DFT results

Br2CsH (space group I4/mcm) | DFT-PBEsol | static permittivity: 7
CdHgZn2Te4 (space group P-4m2) | r2SCAN+D3(BJ)-ATM (remark: doubtful) | static permittivity: 13